Simulation summary

low-density amorphous InGaZnO4 (5.24 g/cm³), O atom (bonded to 2 Ga and 1 Zn; 3.05 Å from the defect) at an O vacancy (charge 0; the missing O was bonded to 2 Ga and 1 Zn; nearest metals Ga at 1.3 Å, Ga at 1.5 Å, Zn at 3.1 Å, Ga at 3.9 Å and In at 3.9 Å) | r2SCAN (remark: not checked against measurements; a learned potential made the glass; with the core hole its sign may differ) | initial-state O 1s binding-energy shift (relative to its element's mean in the defect-free film) -0.17 eV | initial-state O 1s binding-energy shift (relative to the same atom without the defect) -0.15 eV
amorphous Ga-Zn oxide (Ga:Zn = 1:2), O atom (bonded to 1 Ga and 2 Zn; 3.73 Å from the defect) at an O vacancy (charge +2; the missing O was bonded to 1 Ga and 2 Zn; nearest metals Zn at 2.0 Å, Ga at 2.0 Å, Zn at 2.2 Å, Ga at 3.2 Å and Zn at 3.2 Å) | r2SCAN (remark: not checked against measurements; a learned potential made the glass; includes a lasting rearrangement of the glass; without the cell's charged background, about 0.2 eV higher per unit of positive charge; with the core hole its sign may differ) | initial-state O 1s binding-energy shift (relative to its element's mean in the defect-free film) -0.59 eV | initial-state O 1s binding-energy shift (relative to the same atom without the defect) -0.10 eV
amorphous In-Zn oxide (In:Zn = 2:1), O atom (bonded to 4 In; 3.24 Å from the defect) at interstitial H (charge -1; as a hydroxyl; nearest metals In at 2.5 Å, Zn at 2.5 Å, In at 2.6 Å, In at 2.7 Å and In at 3.0 Å) | r2SCAN (remark: not checked against measurements; a learned potential made the glass; it may ionize in a larger cell; metals trap two of the electrons, and in HSE06 such forms are almost never as stable as charge +1; without the cell's charged background, about 0.2 eV higher per unit of positive charge; with the core hole its sign may differ) | initial-state O 1s binding-energy shift (relative to its element's mean in the defect-free film) 0.76 eV | initial-state O 1s binding-energy shift (relative to the same atom without the defect) 0.19 eV
amorphous In-Ga-Zn oxide (In:Ga:Zn = 3:1:1), O atom (of a hydroxyl; neighbours Zn at 2.01 Å (which has 4 O), In at 2.12 Å (4 O), Zn at 2.18 Å (5 O); H at 1.013 Å; 1.01 Å from the defect) at interstitial H (charge -1; as a hydroxyl; nearest metals In at 2.3 Å, Zn at 2.3 Å, Zn at 2.6 Å, In at 2.7 Å and In at 2.8 Å) | r2SCAN (remark: not checked against measurements; a learned potential made the glass; it may ionize in a larger cell; metals trap two of the electrons, and in HSE06 such forms are almost never as stable as charge +1; without the cell's charged background, about 0.2 eV higher per unit of positive charge; with the core hole its sign may differ) | initial-state O 1s binding-energy shift (relative to its element's mean in the defect-free film) 1.02 eV | initial-state O 1s binding-energy shift (relative to the same atom without the defect) 1.10 eV
amorphous In-Ga-Zn oxide (In:Ga:Zn = 5:1:6), O atom (neighbours Zn at 1.98 Å (which has 4 O), In at 2.03 Å (6 O), In at 2.06 Å (5 O)), defect-free, quenched sample 5 | r2SCAN (remark: not checked against measurements; a learned potential made the glass) | initial-state O 1s binding-energy shift (relative to its element's mean in the defect-free film) -0.60 eV
amorphous In-Ga oxide (In:Ga = 1:2), O atom (bonded to 1 In and 2 Ga; 2.66 Å from the defect) at an O vacancy holding one H (charge +1; as H on metal; the missing O was bonded to 3 Ga; nearest metals Ga at 1.6 Å, Ga at 2.8 Å, Ga at 2.9 Å, In at 3.1 Å and Ga at 3.5 Å) | r2SCAN (remark: not checked against measurements; a learned potential made the glass; without the cell's charged background, about 0.2 eV higher per unit of positive charge; with the core hole its sign may differ) | initial-state O 1s binding-energy shift (relative to its element's mean in the defect-free film) 0.22 eV | initial-state O 1s binding-energy shift (relative to the same atom without the defect) -0.12 eV
amorphous In-Ga-Zn oxide (In:Ga:Zn = 2:3:1), O atom (bonded to 3 Ga; 3.62 Å from the defect) at an O vacancy holding one H (charge -1; as H on metal; the missing O was bonded to 2 In and 2 Ga; nearest metals Ga at 1.8 Å, In at 2.4 Å, Ga at 2.5 Å, In at 3.1 Å and In at 3.3 Å) | r2SCAN (remark: not checked against measurements; a learned potential made the glass; it may ionize in a larger cell; metals trap two of the electrons, and in HSE06 such forms are almost never as stable as charge +1; without the cell's charged background, about 0.2 eV higher per unit of positive charge; with the core hole its sign may differ) | initial-state O 1s binding-energy shift (relative to its element's mean in the defect-free film) 0.35 eV | initial-state O 1s binding-energy shift (relative to the same atom without the defect) -0.32 eV
amorphous In-Ga-Zn oxide (In:Ga:Zn = 3:2:1), O atom (bonded to 2 In and 1 Ga; 2.56 Å from the defect) at an O vacancy (charge +2; the missing O was bonded to 1 In, 2 Ga and 1 Zn; nearest metals Zn at 2.4 Å, Ga at 2.5 Å, In at 2.8 Å, Ga at 2.9 Å and Ga at 3.5 Å) | r2SCAN (remark: not checked against measurements; a learned potential made the glass; without the cell's charged background, about 0.2 eV higher per unit of positive charge; with the core hole its sign may differ) | initial-state O 1s binding-energy shift (relative to its element's mean in the defect-free film) 0.35 eV | initial-state O 1s binding-energy shift (relative to the same atom without the defect) 0.46 eV
amorphous Ga-Zn oxide (Ga:Zn = 2:1), O atom (bonded to 1 Ga and 3 Zn; 3.27 Å from the defect) at interstitial H (charge +1; as a hydroxyl; nearest metals Ga at 2.4 Å, Zn at 2.4 Å, Ga at 2.6 Å, Ga at 3.1 Å and Ga at 3.3 Å) | r2SCAN (remark: not checked against measurements; a learned potential made the glass; without the cell's charged background, about 0.2 eV higher per unit of positive charge; with the core hole its sign may differ) | initial-state O 1s binding-energy shift (relative to its element's mean in the defect-free film) 0.59 eV | initial-state O 1s binding-energy shift (relative to the same atom without the defect) 0.45 eV
Ga-Zn-O in the amorphous phase (Ga:Zn at. ratio 1:1), O atom (bonded to 1 Ga and 2 Zn; 3.48 Å from the defect) at an O vacancy (charge +2; the missing O was bonded to 2 Ga and 1 Zn; nearest metals Ga at 2.0 Å, Ga at 2.1 Å, Zn at 2.1 Å, Ga at 2.2 Å and Ga at 3.2 Å) | r2SCAN (remark: not checked against measurements; a learned potential made the glass; includes a lasting rearrangement of the glass; without the cell's charged background, about 0.2 eV higher per unit of positive charge; with the core hole its sign may differ) | initial-state O 1s binding-energy shift (relative to its element's mean in the defect-free film) -0.62 eV | initial-state O 1s binding-energy shift (relative to the same atom without the defect) -0.13 eV
amorphous In-Zn oxide (In:Zn = 5:1), O atom (bonded to 4 In; 2.74 Å from the defect) at interstitial H (charge -1; as H on metal; nearest metals Zn at 1.7 Å, In at 2.2 Å, In at 2.4 Å, Zn at 3.1 Å and In at 3.1 Å) | r2SCAN (remark: not checked against measurements; a learned potential made the glass; usually not the lowest form at this charge; includes a lasting rearrangement of the glass; without the cell's charged background, about 0.2 eV higher per unit of positive charge; with the core hole its sign may differ) | initial-state O 1s binding-energy shift (relative to its element's mean in the defect-free film) -0.20 eV | initial-state O 1s binding-energy shift (relative to the same atom without the defect) -0.16 eV
In-Ga-Zn oxide (amorphous, 1:3:6 metal atomic ratio), O atom (bonded to 1 Ga and 3 Zn; 3.19 Å from the defect) at an O vacancy (charge +2; the missing O was bonded to 1 Ga and 2 Zn; nearest metals Zn at 1.8 Å, Ga at 2.4 Å, Zn at 2.5 Å, Zn at 2.7 Å and Ga at 2.8 Å) | r2SCAN (remark: not checked against measurements; a learned potential made the glass; includes a lasting rearrangement of the glass; without the cell's charged background, about 0.2 eV higher per unit of positive charge; with the core hole its sign may differ) | initial-state O 1s binding-energy shift (relative to its element's mean in the defect-free film) 0.34 eV | initial-state O 1s binding-energy shift (relative to the same atom without the defect) 0.05 eV
Ga-Zn-O in the amorphous phase (Ga:Zn at. ratio 5:1), O atom (bonded to 3 Ga; 3.38 Å from the defect) at interstitial H (charge -1; as a hydroxyl; nearest metals Ga at 2.5 Å, Zn at 2.5 Å, Ga at 2.6 Å, Ga at 2.7 Å and Ga at 2.9 Å) | r2SCAN (remark: not checked against measurements; a learned potential made the glass; metals trap two of the electrons; without the cell's charged background, about 0.2 eV higher per unit of positive charge; with the core hole its sign may differ) | initial-state O 1s binding-energy shift (relative to its element's mean in the defect-free film) -0.46 eV | initial-state O 1s binding-energy shift (relative to the same atom without the defect) -0.55 eV
In-Ga-Zn oxide (amorphous, 2:1:2 metal atomic ratio), O atom (bonded to 2 In and 1 Zn; 3.21 Å from the defect) at interstitial H (charge -1; as H on metal; nearest metals Zn at 1.7 Å, Ga at 2.0 Å, Zn at 2.0 Å, Ga at 3.1 Å and Zn at 3.2 Å) | r2SCAN (remark: not checked against measurements; a learned potential made the glass; usually not the lowest form at this charge; without the cell's charged background, about 0.2 eV higher per unit of positive charge; with the core hole its sign may differ) | initial-state O 1s binding-energy shift (relative to its element's mean in the defect-free film) -0.48 eV | initial-state O 1s binding-energy shift (relative to the same atom without the defect) 0.26 eV
In-Ga-Zn oxide (amorphous, 1:4:1 metal atomic ratio), O atom (bonded to 2 Ga and 1 Zn; to 3 Ga and 1 Zn without the defect; 2.70 Å from the defect) at an O vacancy (charge +2; the missing O was bonded to 2 Ga and 1 Zn; nearest metals Zn at 2.0 Å, Ga at 2.4 Å, Ga at 3.0 Å, Zn at 3.5 Å and In at 3.6 Å) | r2SCAN (remark: not checked against measurements; a learned potential made the glass; without the cell's charged background, about 0.2 eV higher per unit of positive charge; with the core hole its sign may differ) | initial-state O 1s binding-energy shift (relative to its element's mean in the defect-free film) -0.34 eV | initial-state O 1s binding-energy shift (relative to the same atom without the defect) -0.21 eV
amorphous In-Ga oxide (In:Ga = 2:1), O atom (bonded to 2 In and 1 Ga; 3.64 Å from the defect) at interstitial H (charge -1; as H on metal; nearest metals In at 1.8 Å, Ga at 2.5 Å, Ga at 2.8 Å, Ga at 2.9 Å and Ga at 3.0 Å) | r2SCAN (remark: not checked against measurements; a learned potential made the glass; usually not the lowest form at this charge; includes a lasting rearrangement of the glass; without the cell's charged background, about 0.2 eV higher per unit of positive charge; with the core hole its sign may differ) | initial-state O 1s binding-energy shift (relative to its element's mean in the defect-free film) 0.27 eV | initial-state O 1s binding-energy shift (relative to the same atom without the defect) 0.09 eV